DFT results

## InAlN₂ (#122), (110) surface plane, slab thickness = 10.0 Å
r2SCAN+D3(BJ) results
computed minimum direct band gap: 1.599 eV
lab value: Al0.5In0.5N (alloy, wurtzite, P63mc): optical gap = 2.56 eV (film, sputtered on sapphire, degenerate n-type 10^20-10^21 cm-3, Burstein-Moss shifted)

## rutile HfO2 (P42/mnm)
PBE results
computed minimum direct band gap: 4.020 eV
lab value: HfO2 (phase not stated): smallest direct gap = 5.9 eV